Formula  Symmetry  Functional  Result
Sn7Ge9O24  R3  evGW0  calculated band gap 4.2 eV
KCa3Ni3Ru6P9  Fmmm  DFT-r2SCAN  magnetic moment 0.0 μB per atom